Zn substituting for Si at the (011) twin boundary in MnP-type NiSi (1.51 solute atoms per nm²) was studied in r²SCAN (remark: the solute's site lies off the boundary plane), where its shortest zinc-nickel distance equals 2.38 Å, its shortest zinc-silicon distance equals 2.61 Å, its zinc solute charge by Bader partitioning equals 0.32 e and its grain boundary expansion relative to the clean boundary, measured along the boundary normal equals 0.00 Å.